| formula | case | method | Sn self-force constant (same in all directions) [eV/Å²] |
|---|---|---|---|
| ZnTe (zinc telluride) | Sn_Te, q = -2 | HSE06 hybrid DFT | 10.6 |